p(2×2) asymmetric-dimer phase of clean Si0.5Ge0.5(100), Al atom (in C4H10Al; bonded to 2 C, and to Ge of the surface) of reacted AlEt3 (split into C4H10Al (on Ge) and C2H5 (on Si)), areal coverage of 0.82 per square nanometer | r2SCAN ΔSCF on r2SCAN+rVV10 geometries (remark: not checked against measurements; one random arrangement of the alloy; other products may be lower) | Al 2p3/2 core-level shift relative to Al bonded to 3 C in gas-phase AlEt3: -0.91 eV | initial-state part of the Al 2p3/2 shift (relative to Al bonded to 3 C in gaseous AlEt3): 1.43 eV | final-state (screening) part of the Al 2p3/2 shift (relative to Al bonded to 3 C in gaseous AlEt3): -2.34 eV
In-Ga-Zn oxide (amorphous, 2:3:1 metal atomic ratio), Ga atom (neighbours O at 1.83, 1.84 and 1.87 Å; nearest metal In at 2.95 Å; 1.89 Å from the defect) with the most spin in its sphere at an O vacancy holding one H (charge 0; as H on metal; the missing O was bonded to 1 In and 2 Ga; nearest metals Ga at 1.9 Å, In at 1.9 Å, Ga at 2.1 Å, Ga at 3.1 Å and Ga at 3.6 Å) | LAK on r2SCAN geometries (remark: not checked against measurements; a learned potential made the glass; the isotropic part lacks core polarization; this form is never the stable one in HSE06) | Fermi contact term of the ⁶⁹Ga nucleus: 1872 MHz | ⁶⁹Ga hyperfine tensor principal component with the smallest absolute value: 1804 MHz | intermediate-magnitude principal value of the ⁶⁹Ga hyperfine tensor: 1805 MHz | largest-magnitude principal value of the ⁶⁹Ga hyperfine tensor: 2006 MHz
the Σ7 (21-30) twin boundary in WC-type TaN | PBEsol + Landauer transport (remark: the same calculation in r2SCAN missed its lab check on pure metals' clean boundaries; may include another fault beside the boundary; a lower structure may exist; sensitive to the cell, as the crystal has few channels) | RA product: 126 fΩ m² | mean electron reflection probability: 85.1 % | ballistic Landauer conductance per unit area: 0.006732 ×10¹⁵ S/m²
In-Ga-Zn oxide (amorphous, 1:1:2 metal atomic ratio), H atom (neighbours Zn at 1.72 Å (which has 3 O), In at 2.02 Å (5 O); nearest O at 2.49 and 2.64 Å) at an O vacancy holding one H (charge -1; as H on metal; the missing O was bonded to 2 In and 2 Zn; nearest metals In at 1.7 Å, Zn at 1.9 Å, Zn at 2.0 Å, Zn at 2.6 Å and Zn at 3.3 Å) | DFT-r2SCAN (remark: such values missed their lab check, which had only other elements; a learned potential made the glass; it may ionize in a larger cell; metals trap two of the electrons, and in HSE06 such forms are almost never as stable as charge +1; includes a lasting rearrangement of the glass) | C_Q (e²qQ/h) of ²H: 0.056 MHz | ηQ: 0.14
amorphous SiO2 with 1.4 free OH per nm², etch step (*O)3Si(OH) + HF(g) → (*O)2SiF(OH) + *OH (HF breaking the Si-O back bond), at the Si that starts bonded to O at 1.62, O at 1.64, O at 1.64 and O at 1.66 Å, whose 1.64 Å bond breaks, 1.45 nm² cell | transition-state theory on HSE06-D3(BJ)//r2SCAN+rVV10 with a ωB97M-V cluster correction (remark: r2SCAN+rVV10 missed its lab check on barriers; a lower adsorbed state, with the proton already passed, may exist; one patch of a glass that a learned potential made; one site of one small amorphous model; the surface is metastable, as it has a lower form) | log₁₀ of the surface reaction rate constant k (s⁻¹) from the adsorbed state at 25 °C: -6.9 | log₁₀ of the surface reaction rate constant k (s⁻¹) from the adsorbed state at 250 °C: 1.1 | log₁₀ of the surface reaction rate constant k (s⁻¹) from the adsorbed state at 600 °C: 5.4
bare Pt(111), reaction MoCl5 → MoCl4* + Cl* at a full inhibitor layer of acetylacetone (enol) (bound by Hacac → C5H7O2* + ½ H2; 2.4 per nm²), less one molecule per cell,, 1.67 nm² cell, gas at 10 Pa | transition-state theory on r2SCAN+rVV10 (remark: not checked against measurements; the product can fall back, so it assumes a further step that takes 1 s; with estimated vibrations) | log10 of net reaction events per site per second at 250 °C, disregarding competing reactions: -0.4 | log10 of net reaction events per site per second at 400 °C, disregarding competing reactions: -0.2 | log10 of net reaction events per site per second at 550 °C, disregarding competing reactions: 0.0
gaseous Ni(PH3), name: (phosphine)nickel | ωB97M-V without VV10//ωB97X-D3(BJ) | permanent dipole moment: 0.34 D
fluorine incorporated in place of oxygen in an amorphous oxide of In, Ga and Zn in the atomic ratio 3:2:1, at an O site with original bond lengths of 1.86 and 1.95 Å (Ga–O) and 2.15 Å (In–O) | DFT-r2SCAN (remark: a learned potential made the glass; not checked against measurements; one site in one model; includes a lasting rearrangement of the glass) | energy change on filling the oxygen vacancy from ½F2 (charge 0 before and +1 after, Fermi level at the conduction band edge, negative if favourable): -5.35 eV | energy change on filling the oxygen vacancy from ½F2 (charge +2 before and +1 after, Fermi level at the conduction band edge, negative if favourable): -4.48 eV
Si3Ge (P-4m2) containing 1.5×10²¹ In atoms/cm³ in place of 4.17% of the Si atoms, ordered alloy, periodic array of neutral dopants, site beside 2 Si and 2 Ge, at the undoped r2SCAN lattice, site symmetry mm2, no spin-orbit coupling | HSE06 on r2SCAN geometries (remark: not checked against measurements; another form is close in energy, and other methods may prefer it) | free-hole density normalized to the dopant density (p/N_dop): 1
corundum (Al2O3), (C_O + N_O) complex, charge +1, spin 1, about C1 symmetry, nucleus: N with 1 C at 1.37 Å and 3 Al at 1.90 to 2.05 Å, part of the defect, 1.37 Å from the atom with the most spin | r2SCAN on HSE06 geometries (remark: the ground state is unsure) | CQ(¹⁴N): 1.94 MHz | Voronoi atomic spin population ρ: 0.368 electrons
MgO in Fm-3m, slip by 1/2[1-10] on (111) | HSE06 on r2SCAN geometries (remark: not checked against measurements) | unstable stacking fault energy γ_usf with relaxation only normal to the slip plane: 2465 mJ/m²
amorphous InGaZnO4 of low density (4.75 g/cm³), In atom (neighbours O at 2.10, 2.11, 2.15, 2.17 and 2.29 Å; nearest metal Zn at 3.02 Å; 2.97 Å from the defect) at interstitial H (charge +1; as a hydroxyl; nearest metals Ga at 2.5 Å, In at 2.8 Å, In at 2.9 Å, In at 3.0 Å and In at 3.0 Å) | DFT-r2SCAN (remark: such values missed their lab check, which had only other elements; a learned potential made the glass; includes a lasting rearrangement of the glass) | ¹¹⁵In NMR quadrupolar coupling parameter C_Q: 289 MHz | ηQ: 0.36